compound & space group & system & theory & remark & result \\
\hline
alpha-TeO2 & P41212 & Ag on Te's site & DD-RSH-CAM & less sure for a partly filled d or f shell; the host's gap may be too wide & (1+/2−) defect level above the top of the valence band 1.70 eV; (1+/2−) defect level below the bottom of the conduction band 3.27 eV; (2−/3−) defect level above the top of the valence band 2.15 eV; (2−/3−) defect level below the bottom of the conduction band 2.82 eV \\
oxidative attack of HO2⁻ on the Si–Si bond of the Si(SiH3)(OH)2–SiH3 cluster model of Si in water & - & 1 M etchant, +2 explicit H2O, multi-step oxidation & DLPNO-CCSD(T)/CBS//B3LYP-D4 plus ωB97M-V/SMD solvation & this method missed its lab check & Gibbs free energy of the reactant complex relative to the separated reactants at 25 °C -3.7 kJ mol⁻¹; free energy of the Si–O bond-forming transition state TS1 relative to the isolated reactants at 25 °C 18.1 kJ mol⁻¹; free energy of the adduct intermediate relative to the isolated reactants at 25 °C 1.6 kJ mol⁻¹; second transition-state free energy at 25 °C for silicon–oxygen bond formation with hydrogen transfer and cleavage of the Si–Si and O–O bonds, referenced to infinitely separated reactants 8.0 kJ mol⁻¹; Gibbs energy ΔG of the post-reactive complex relative to the reactants at infinite separation (25 °C) -562.6 kJ mol⁻¹ \\
SiHCl3(ad) → SiHCl2(ad) + Cl(ad) on Ni/Si-terminated NiSi(111) precovered with CH2CHCH2 at 1.7 × 10¹⁴ cm⁻² & - & surface cell area 1.16 nm² & harmonic transition-state theory on rev-vdW-DF2 & this method missed its lab check on clean surfaces' barriers; the saddle is mainly another motion than the bond's breaking & decadic logarithm of the forward rate coefficient in s⁻¹ at 200 °C 9.8; decadic logarithm of the forward rate coefficient in s⁻¹ at 300 °C 10.1; decadic logarithm of the forward rate coefficient in s⁻¹ at 400 °C 10.4; lg(k_rev/s⁻¹) at 300 °C, site-normalised, unit coverages -2.8 \\
bare (111)-oriented rhodium surface & - & ordered monolayer of the alcohol C12H26O (R-OH → RO* + ½ H2, R = dodecyl), 4.6 molecules per square nanometre, with 2 in the computational cell & rev-vdW-DF2 & this kind of calculation missed its lab check; such changes were mostly too negative & ΔΦ -1.84 eV \\